amorphous InGaZnO4 (a-InGaZnO4), Zn atom (bonded to 4 O; 3.87 Å from the defect) at an O vacancy with one H 2.3 Å away (charge -1; as H on metal; the missing O was bonded to 1 In and 2 Ga; the metals nearest to the vacant site are Ga at 1.5 Å, Zn at 1.6 Å, Zn at 2.3 Å, Ga at 2.5 Å and Ga at 3.0 Å) by DFT (r2SCAN) (remark: such values missed their lab check; a learned potential made the glass; metals trap two of the electrons, and in HSE06 such forms are almost never as stable as charge +1; the sign means little, as η is near 1) → quadrupole coupling C_Q of ⁶⁷Zn 19.7 MHz, field-gradient asymmetry η 0.96
amorphous In-Ga-Zn-O (In:Ga:Zn = 2:1:3), Zn atom (bonded to 4 O; 2.34 Å from the defect) at interstitial H (charge +1; as a hydroxyl; nearest metals Zn at 2.3 Å, Ga at 2.5 Å, Ga at 2.6 Å, In at 2.6 Å and In at 2.9 Å) by LAK on r²SCAN geometries (remark: such values missed their lab check; a learned potential made the glass) → quadrupole coupling C_Q of ⁶⁷Zn 21.9 MHz
amorphous oxide of In and Zn in the atomic ratio 1:3, Zn atom (bonded to 4 O; 3.74 Å from the defect) at interstitial H (charge -1; as H on metal; nearest metals Zn at 1.6 Å, In at 1.9 Å, Zn at 2.7 Å, Zn at 3.0 Å and Zn at 3.1 Å) by DFT (r2SCAN) (remark: such values missed their lab check; a learned potential made the glass; usually not the lowest form at this charge) → quadrupole coupling C_Q of ⁶⁷Zn -30.2 MHz, field-gradient asymmetry η 0.76
amorphous In-Zn oxide (In:Zn = 1:5), Zn atom (neighbours O at 1.91, 1.93 and 1.98 Å; H at 1.80 Å; nearest metal Zn at 2.75 Å; 1.8 Å from the defect) at an O vacancy holding two H (charge +2; as one H on metal and a hydroxyl; the missing O was bonded to 4 Zn; nearest metals Zn at 1.7 Å, Zn at 2.0 Å, Zn at 2.2 Å, Zn at 2.6 Å and In at 3.1 Å) by LAK on r²SCAN geometries (remark: such values missed their lab check; a learned potential made the glass; includes a lasting rearrangement of the glass) → quadrupole coupling C_Q of ⁶⁷Zn 22.8 MHz, field-gradient asymmetry η 0.17
amorphous oxide of Ga and Zn in the atomic ratio 2:1, Zn atom (bonded to 4 O; 3.15 Å from the defect) at an O vacancy (charge +2; the missing O was bonded to 2 Ga and 1 Zn; nearest metals Zn at 1.7 Å, Ga at 2.2 Å, Ga at 2.6 Å, Ga at 3.1 Å and Zn at 3.1 Å) by DFT (r2SCAN) (remark: such values missed their lab check; a learned potential made the glass; includes a lasting rearrangement of the glass) → quadrupole coupling C_Q of ⁶⁷Zn -22.8 MHz, field-gradient asymmetry η 0.85
amorphous In-Ga-Zn-O (In:Ga:Zn = 5:1:6), Zn atom (bonded to 4 O and 1 H; to 4 O without the defect; 2.16 Å from the defect) at interstitial H (charge -1; as H on metal; nearest metals Zn at 1.6 Å, Zn at 1.9 Å, In at 2.0 Å, Zn at 2.2 Å and In at 3.4 Å) by DFT (r2SCAN) (remark: such values missed their lab check; a learned potential made the glass; usually not the lowest form at this charge) → quadrupole coupling C_Q of ⁶⁷Zn -9.0 MHz, field-gradient asymmetry η 0.71
amorphous Ga-Zn oxide (Ga:Zn = 1:5), Zn atom (bonded to 4 O; 3.33 Å from the defect) at an O vacancy (charge +2; the missing O was bonded to 4 Zn; nearest metals Zn at 1.9 Å, Zn at 2.0 Å, Zn at 2.3 Å, Zn at 2.4 Å and Ga at 2.9 Å) by LAK on r²SCAN geometries (remark: such values missed their lab check; a learned potential made the glass; the sign means little, as η is near 1) → quadrupole coupling C_Q of ⁶⁷Zn -16.7 MHz
amorphous In-Ga-Zn oxide (In:Ga:Zn = 1:2:1), Zn atom (bonded to 4 O; 3.25 Å from the defect) at an O vacancy (charge +2; the missing O was bonded to 2 Ga and 1 Zn; nearest metals Ga at 1.9 Å, Zn at 2.3 Å, Ga at 2.6 Å, Zn at 3.2 Å and Zn at 3.2 Å) by LAK on r²SCAN geometries (remark: such values missed their lab check; a learned potential made the glass; the sign means little, as η is near 1) → quadrupole coupling C_Q of ⁶⁷Zn 28.5 MHz
amorphous oxide of Ga and Zn in the atomic ratio 1:1, Zn atom (bonded to 3 O and 1 H; to 4 O without the defect; 1.73 Å from the defect) at an O vacancy with one H 2.2 Å away (charge -1; as H on metal; the missing O was bonded to 1 Ga and 3 Zn; the metals nearest to the vacant site are Ga at 1.5 Å, Zn at 1.7 Å, Zn at 1.8 Å, Zn at 2.0 Å and Ga at 3.3 Å) by LAK on r²SCAN geometries (remark: such values missed their lab check; a learned potential made the glass; metals trap two of the electrons) → quadrupole coupling C_Q of ⁶⁷Zn -11.1 MHz
amorphous oxide of In and Zn in the atomic ratio 1:2, Zn atom (bonded to 4 O; 1.94 Å from the defect) at an O vacancy holding one H (charge +1; as H on metal; the missing O was bonded to 2 In and 2 Zn; nearest metals Zn at 1.9 Å, In at 2.0 Å, Zn at 2.3 Å, In at 2.4 Å and Zn at 3.3 Å) by DFT (r2SCAN) (remark: such values missed their lab check; a learned potential made the glass) → quadrupole coupling C_Q of ⁶⁷Zn 31.2 MHz, field-gradient asymmetry η 0.27
amorphous In-Ga-Zn-O (In:Ga:Zn = 3:2:1), Zn atom (bonded to 4 O; 3.68 Å from the defect) at interstitial H (charge -1; as a hydroxyl; nearest metals In at 2.6 Å, Ga at 2.6 Å, In at 2.6 Å, In at 2.6 Å and Ga at 2.9 Å) by DFT (r2SCAN) (remark: such values missed their lab check; a learned potential made the glass; it may ionize in a larger cell; metals trap two of the electrons, and in HSE06 such forms are almost never as stable as charge +1) → quadrupole coupling C_Q of ⁶⁷Zn 18.4 MHz, field-gradient asymmetry η 0.31
amorphous oxide of In and Zn in the atomic ratio 2:1, Zn atom (bonded to 4 O at 1.89 to 2.03 Å), undefected host, quenched structure no. 7 by LAK on r²SCAN geometries (remark: such values missed their lab check; a learned potential made the glass) → quadrupole coupling C_Q of ⁶⁷Zn -17.6 MHz